Within DFT-PBEsol, ordered Ba0.8Ca0.2Te [R-3m] is found to have a conduction-band effective mass of 0.35 m0. Cd2K2SnTe4 [C2/m] was studied in DFT (r2SCAN) (remark: doubtful), where its conduction-band effective mass equals 0.31 m0. Within WC, AlAsBN [R3m] (remark: doubtful: the gap is so narrow that the bands may be inverted) is found to have a conduction-band effective mass of 0.34 m0. Within DFT (r2SCAN), GaBP2 [P3m1] is found to have a conduction-band effective mass of 0.39 m0. C6PbSi5 [P31m] was studied in DFT-PBEsol (remark: doubtful), where its conduction-band effective mass equals 0.38 m0. Within TASK, GaN4Sc2Y [Pmmm] (remark: doubtful) is found to have a conduction-band effective mass of 0.32 m0. Within AM05, half-Heusler IrSbTi is found to have a conduction-band effective mass of 0.63 m0. In2LiNaTe4 [I-4] was studied in DFT (r2SCAN), where its conduction-band effective mass equals 0.25 m0. Within DFT (LDA), Ba3MgO4 [Pm-3m] is found to have a conduction-band effective mass of 0.25 m0. Within DFT-PBEsol, F6SbTl [R-3] (remark: doubtful) is found to have a conduction-band effective mass of 0.90 m0. Ge4PbSeTe4 [I4/mmm] was studied in HLE17, where its conduction-band effective mass equals 0.11 m0. AgMgRbTe2 [I-4m2] was studied in SCAN, where its conduction-band effective mass equals 0.18 m0.